Computed values

Hf₂Pd (space group I4/mmm), r2SCAN structure; r2SCAN + Boltzmann transport with a constant relaxation time (remark: this method missed its lab check on Hall coefficients for a constant mean free path); low-field ordinary Hall constant at 295 K for a field applied along the a direction (positive if hole-like) 2.28 ×10⁻¹⁰ m³/C; low-field ordinary Hall coefficient RH at 295 K for B ∥ c -1.95 ×10⁻¹⁰ m³/C; ordinary ⟨RH⟩ (295 K, B → 0, orientation average) 0.870 ×10⁻¹⁰ m³/C
BaIrIn₄ (space group Pmma), r2SCAN structure, axes b < c < a; r2SCAN + Boltzmann transport with a constant relaxation time (remark: this method missed its lab check on Hall coefficients for a constant mean free path); low-field ordinary Hall constant at 295 K for a field applied along the a direction (positive if hole-like) 9.60 ×10⁻¹⁰ m³/C; ordinary RH at 295 K (H ∥ b, low-field limit, negative if electron-like) 16.0 ×10⁻¹⁰ m³/C; low-field ordinary Hall coefficient RH at 295 K for B ∥ c 7.38 ×10⁻¹⁰ m³/C; ordinary ⟨RH⟩ (295 K, B → 0, orientation average) 11.0 ×10⁻¹⁰ m³/C
Ni2NbSn (space group Fm-3m), r2SCAN structure; LAK + Boltzmann transport with a constant relaxation time (remark: the same calculation in r2SCAN missed its lab check on Hall coefficients for a constant mean free path; the lattice has imaginary phonons at 295 K in one or more functionals); ordinary Hall coefficient R0 in the weak-field limit at 295 K (negative for electron-like carriers) -2.77 ×10⁻¹⁰ m³/C
Mg₂Ir₅BeB₂ (space group P4/mbm), r2SCAN structure; HSE06 + Boltzmann transport with a constant relaxation time (remark: the same calculation in r2SCAN missed its lab check on Hall coefficients for a constant mean free path; may not be converged; so anisotropic that a polycrystal's value can lie far from the mean); low-field ordinary Hall constant at 295 K for a field applied along the a direction (positive if hole-like) 1.16 ×10⁻¹⁰ m³/C; low-field ordinary Hall coefficient RH at 295 K for B ∥ c 1.06 ×10⁻¹⁰ m³/C; ordinary ⟨RH⟩ (295 K, B → 0, orientation average) 1.13 ×10⁻¹⁰ m³/C
La6Ge3I5 (space group C2/m), r2SCAN structure, axes b < c < a; r2SCAN+SOC + Boltzmann transport with a constant relaxation time (remark: the same calculation in r2SCAN missed its lab check on Hall coefficients for a constant mean free path; without dispersion, so weakly bound layers or chains may lie too far apart; so anisotropic that a polycrystal's value can lie far from the mean); ordinary ⟨RH⟩ (295 K, B → 0, orientation average) -24.1 ×10⁻¹⁰ m³/C
YCI (space group C2/m), r2SCAN structure, axes b < a < c; PBEsol + Boltzmann transport with a constant relaxation time (remark: the same calculation in r2SCAN missed its lab check on Hall coefficients for a constant mean free path; without dispersion, so weakly bound layers or chains may lie too far apart; so anisotropic that a polycrystal's value can lie far from the mean; numerically unsure, as it hardly conducts in one direction); ordinary ⟨RH⟩ (295 K, B → 0, orientation average) 15.4 ×10⁻¹⁰ m³/C
high-temperature LaIr₂Si₂, r2SCAN structure; PBEsol + Boltzmann transport with a constant relaxation time (remark: the same calculation in r2SCAN missed its lab check on Hall coefficients for a constant mean free path; so anisotropic that a polycrystal's value can lie far from the mean); low-field ordinary Hall constant at 295 K for a field applied along the a direction (positive if hole-like) 5.55 ×10⁻¹⁰ m³/C; low-field ordinary Hall coefficient RH at 295 K for B ∥ c 0.139 ×10⁻¹⁰ m³/C; ordinary ⟨RH⟩ (295 K, B → 0, orientation average) 3.75 ×10⁻¹⁰ m³/C
YNiIn (space group P-62m), r2SCAN structure; PBEsol + Boltzmann transport with a constant mean free path (remark: the same calculation in r2SCAN missed its lab check; so anisotropic that a polycrystal's value can lie far from the mean); low-field ordinary Hall constant at 295 K for a field applied along the a direction (positive if hole-like) 1.00 ×10⁻¹⁰ m³/C; low-field ordinary Hall coefficient RH at 295 K for B ∥ c 6.53 ×10⁻¹⁰ m³/C; ordinary ⟨RH⟩ (295 K, B → 0, orientation average) 2.84 ×10⁻¹⁰ m³/C
ZrW₂ (space group Fd-3m); r2SCAN + Boltzmann transport with electron-phonon scattering (remark: this method missed its lab check on Hall coefficients for a constant mean free path); ordinary Hall coefficient R0 in the weak-field limit at 295 K (negative for electron-like carriers) 1.59 ×10⁻¹⁰ m³/C; phonon-limited Hall mobility μH at 295 K 14 cm²/Vs
Cu2TiAl (space group Fm-3m), r2SCAN structure; PBEsol + Boltzmann transport with a constant mean free path (remark: the same calculation in r2SCAN missed its lab check); ordinary Hall coefficient R0 in the weak-field limit at 295 K (negative for electron-like carriers) -1.93 ×10⁻¹⁰ m³/C
C15 Al₂Sc, r2SCAN structure; PBEsol + Boltzmann transport with a constant relaxation time (remark: the same calculation in r2SCAN missed its lab check on Hall coefficients for a constant mean free path); ordinary Hall coefficient R0 in the weak-field limit at 295 K (negative for electron-like carriers) 4.28 ×10⁻¹⁰ m³/C
TlCuSe2 (space group I-42d), r2SCAN structure; r2SCAN + Boltzmann transport with a constant relaxation time (remark: this method missed its lab check on Hall coefficients for a constant mean free path; its Fermi surface is small, so slight doping could change this greatly; it has a gap, or nearly one, in some functional, so may be no metal); low-field ordinary Hall constant at 295 K for a field applied along the a direction (positive if hole-like) -2800 ×10⁻¹⁰ m³/C; low-field ordinary Hall coefficient RH at 295 K for B ∥ c -3830 ×10⁻¹⁰ m³/C; ordinary ⟨RH⟩ (295 K, B → 0, orientation average) -3140 ×10⁻¹⁰ m³/C
Cs₂In₃ (space group I4/mmm), r2SCAN structure; r2SCAN + Boltzmann transport with a constant mean free path (remark: this method missed its lab check; its Fermi surface is small, so slight doping could change this greatly; it has a gap, or nearly one, in some functional, so may be no metal; the mean Hall coefficient's sign depends on the scattering that is assumed; may not be converged; the bands' parts of the mean Hall coefficient nearly cancel, so unequal scattering could change even its sign; so anisotropic that a polycrystal's value can lie far from the mean); low-field ordinary Hall constant at 295 K for a field applied along the a direction (positive if hole-like) 1170 ×10⁻¹⁰ m³/C; low-field ordinary Hall coefficient RH at 295 K for B ∥ c -1700 ×10⁻¹⁰ m³/C; ordinary ⟨RH⟩ (295 K, B → 0, orientation average) 216 ×10⁻¹⁰ m³/C
SrAu2Al2 (space group P4/nmm), r2SCAN structure; HSE06 + Boltzmann transport with a constant mean free path (remark: the same calculation in r2SCAN missed its lab check; the mean Hall coefficient's sign depends on the scattering that is assumed; so anisotropic that a polycrystal's value can lie far from the mean); low-field ordinary Hall constant at 295 K for a field applied along the a direction (positive if hole-like) -0.311 ×10⁻¹⁰ m³/C; low-field ordinary Hall coefficient RH at 295 K for B ∥ c 1.01 ×10⁻¹⁰ m³/C; ordinary ⟨RH⟩ (295 K, B → 0, orientation average) 0.129 ×10⁻¹⁰ m³/C
Cu₂Sb (space group P4/nmm), r2SCAN structure; LAK + Boltzmann transport with a constant mean free path (remark: the same calculation in r2SCAN missed its lab check); low-field ordinary Hall constant at 295 K for a field applied along the a direction (positive if hole-like) 1.21 ×10⁻¹⁰ m³/C; low-field ordinary Hall coefficient RH at 295 K for B ∥ c 1.67 ×10⁻¹⁰ m³/C; ordinary ⟨RH⟩ (295 K, B → 0, orientation average) 1.36 ×10⁻¹⁰ m³/C
SrIn2 (space group P63/mmc), r2SCAN structure; PBEsol + Boltzmann transport with a constant relaxation time (remark: the same calculation in r2SCAN missed its lab check on Hall coefficients for a constant mean free path; the mean Hall coefficient's sign depends on the scattering that is assumed; may not be converged; so anisotropic that a polycrystal's value can lie far from the mean); low-field ordinary Hall constant at 295 K for a field applied along the a direction (positive if hole-like) 6.02 ×10⁻¹⁰ m³/C; low-field ordinary Hall coefficient RH at 295 K for B ∥ c -26.7 ×10⁻¹⁰ m³/C; ordinary ⟨RH⟩ (295 K, B → 0, orientation average) -4.89 ×10⁻¹⁰ m³/C
Li2Ni12P7 (space group P-6), r2SCAN structure; HSE06 + Boltzmann transport with a constant mean free path (remark: the same calculation in r2SCAN missed its lab check; a component's sign depends on the scattering that is assumed; so anisotropic that a polycrystal's value can lie far from the mean); low-field ordinary Hall constant at 295 K for a field applied along the a direction (positive if hole-like) 3.37 ×10⁻¹⁰ m³/C; low-field ordinary Hall coefficient RH at 295 K for B ∥ c 0.342 ×10⁻¹⁰ m³/C; ordinary ⟨RH⟩ (295 K, B → 0, orientation average) 2.36 ×10⁻¹⁰ m³/C
Ca₂MgPd₂ (space group Immm), r2SCAN structure, axes a < b < c; LAK + Boltzmann transport with a constant mean free path (remark: the same calculation in r2SCAN missed its lab check; the mean Hall coefficient's sign depends on the scattering that is assumed); low-field ordinary Hall constant at 295 K for a field applied along the a direction (positive if hole-like) 0.602 ×10⁻¹⁰ m³/C; ordinary RH at 295 K (H ∥ b, low-field limit, negative if electron-like) 0.184 ×10⁻¹⁰ m³/C; low-field ordinary Hall coefficient RH at 295 K for B ∥ c 0.066 ×10⁻¹⁰ m³/C; ordinary ⟨RH⟩ (295 K, B → 0, orientation average) 0.284 ×10⁻¹⁰ m³/C
SrCuP (space group P6₃/mmc), r2SCAN structure; r2SCAN + Boltzmann transport with a constant relaxation time (remark: this method missed its lab check on Hall coefficients for a constant mean free path; its Fermi surface is small, so slight doping could change this greatly; it has a gap, or nearly one, in some functional, so may be no metal; the mean Hall coefficient's sign depends on the scattering that is assumed; so anisotropic that a polycrystal's value can lie far from the mean); low-field ordinary Hall constant at 295 K for a field applied along the a direction (positive if hole-like) 298 ×10⁻¹⁰ m³/C; low-field ordinary Hall coefficient RH at 295 K for B ∥ c 622 ×10⁻¹⁰ m³/C; ordinary ⟨RH⟩ (295 K, B → 0, orientation average) 406 ×10⁻¹⁰ m³/C
Zr₂NiP (space group P2₁/m), r2SCAN structure, axes b < a < c; r2SCAN+SOC + Boltzmann transport with a constant relaxation time (remark: the same calculation in r2SCAN missed its lab check on Hall coefficients for a constant mean free path; so anisotropic that a polycrystal's value can lie far from the mean); ordinary ⟨RH⟩ (295 K, B → 0, orientation average) 1.56 ×10⁻¹⁰ m³/C
OsSi (space group Pm-3m); RPBE + Boltzmann transport with electron-phonon scattering (remark: the same calculation in r2SCAN missed its lab check on Hall coefficients for a constant mean free path); ordinary Hall coefficient R0 in the weak-field limit at 295 K (negative for electron-like carriers) 1.96 ×10⁻¹⁰ m³/C; phonon-limited Hall mobility μH at 295 K 40 cm²/Vs
LuIrSn (space group P-62m), r2SCAN structure; HSE06 + Boltzmann transport with a constant relaxation time (remark: the same calculation in r2SCAN missed its lab check on Hall coefficients for a constant mean free path; a component's sign depends on the scattering that is assumed; so anisotropic that a polycrystal's value can lie far from the mean); low-field ordinary Hall constant at 295 K for a field applied along the a direction (positive if hole-like) 0.958 ×10⁻¹⁰ m³/C; low-field ordinary Hall coefficient RH at 295 K for B ∥ c 15.3 ×10⁻¹⁰ m³/C; ordinary ⟨RH⟩ (295 K, B → 0, orientation average) 5.74 ×10⁻¹⁰ m³/C
1212-type TlSr₂CaCu₂O₇, r2SCAN structure; r2SCAN+SOC + Boltzmann transport with a constant mean free path (remark: the same calculation in r2SCAN missed its lab check; a component's sign depends on the scattering that is assumed; so anisotropic that a polycrystal's value can lie far from the mean); low-field ordinary Hall constant at 295 K for a field applied along the a direction (positive if hole-like) -11.8 ×10⁻¹⁰ m³/C; low-field ordinary Hall coefficient RH at 295 K for B ∥ c -0.802 ×10⁻¹⁰ m³/C; ordinary ⟨RH⟩ (295 K, B → 0, orientation average) -8.11 ×10⁻¹⁰ m³/C
Ag3BO3 (space group R32), r2SCAN structure; PBEsol + Boltzmann transport with a constant relaxation time (remark: the same calculation in r2SCAN missed its lab check on Hall coefficients for a constant mean free path; the lattice has imaginary phonons at 295 K in one or more functionals; a component's sign depends on the scattering that is assumed); low-field ordinary Hall constant at 295 K for a field applied along the a direction (positive if hole-like) -60.5 ×10⁻¹⁰ m³/C; low-field ordinary Hall coefficient RH at 295 K for B ∥ c -85.7 ×10⁻¹⁰ m³/C; ordinary ⟨RH⟩ (295 K, B → 0, orientation average) -68.9 ×10⁻¹⁰ m³/C